Calculated properties

MnCo2InC (space group P4/mmm) by r²SCAN => per-atom electron population of the occupied Mn(3d) states 5.7, Mn 3d-band center vs. E_F (occupied states) -2.72 eV, per-atom electron population of the occupied Co(3d) states 7.7, Co 3d-band center vs. E_F (occupied states) -2.53 eV, per-atom electron population of the occupied In(5s) states 1.3, In 5s-band center vs. E_F (occupied states) -6.98 eV